Q: What does r2SCAN and HSE06 give for Mg3IrO6 [R-3, No. 148]?
A: The frequency of the strongest IR mode is 619 cm⁻¹, the integrated intensity of the strongest infrared absorption band is 2881 km/mol, the total integrated IR intensity is 9882 km/mol and the ωLO,max is 786 cm⁻¹.

Task: estimate the r2SCAN meta-GGA result for sphene (calcium titanium silicate) [C2/c, No. 15].
Answer: frequency of the strongest IR mode 82 cm⁻¹, integrated intensity of the strongest infrared absorption band 2005 km/mol, total integrated IR intensity 11572 km/mol and ωLO,max 1009 cm⁻¹

Task: estimate the r2SCAN meta-GGA result for MgP2 [Pna21, No. 33].
Answer: frequency of the strongest IR mode 285 cm⁻¹, integrated intensity of the strongest infrared absorption band 169 km/mol, total integrated IR intensity 634 km/mol and ωLO,max 466 cm⁻¹

Q: What does r2SCAN meta-GGA give for Tb2O2Te (terbium oxytelluride) [I4/mmm, No. 139]?
A: The frequency of the strongest IR mode is 368 cm⁻¹, the integrated intensity of the strongest infrared absorption band is 2571 km/mol, the total integrated IR intensity is 4002 km/mol and the ωLO,max is 556 cm⁻¹.

Q: What does r2SCAN meta-GGA give for MgGaO(BO3) [Pnma, No. 62]?
A: The frequency of the strongest IR mode is 1147 cm⁻¹, the integrated intensity of the strongest infrared absorption band is 1248 km/mol, the total integrated IR intensity is 5168 km/mol and the ωLO,max is 1499 cm⁻¹.

Task: estimate the r2SCAN+U and HSE06 result for neodymium orthoferrite perovskite.
Answer: frequency of the strongest IR mode 258 cm⁻¹, integrated intensity of the strongest infrared absorption band 623 km/mol, total integrated IR intensity 5247 km/mol and ωLO,max 648 cm⁻¹

Task: estimate the r2SCAN+rVV10 and HSE06 result for KCuUSe3 [Cmcm, No. 63].
Answer: frequency of the strongest IR mode 147 cm⁻¹, integrated intensity of the strongest infrared absorption band 347 km/mol, total integrated IR intensity 977 km/mol and ωLO,max 224 cm⁻¹

Q: What does r2SCAN+rVV10 and r2SCAN give for Ca3Te2Se [Immm, No. 71]?
A: The frequency of the strongest IR mode is 168 cm⁻¹, the integrated intensity of the strongest infrared absorption band is 474 km/mol, the total integrated IR intensity is 1680 km/mol and the ωLO,max is 242 cm⁻¹.